Calculated properties

Calculations on the reactant complex of the gas-phase abstraction MoH2Cp2 + F → MoHCp2 + HF (doublet) with ωB97X-D3(BJ) yield a distance between the Mo and H atoms whose bond is broken in the reaction of 1.66 Å, a Mayer bond order for the molybdenum–hydrogen bond that undergoes cleavage in the reaction of 0.84, a distance between the F and H atoms that become bonded in the reaction of 2.25 Å and a MBO(F–H) for the bond formed during the reaction of 0.00.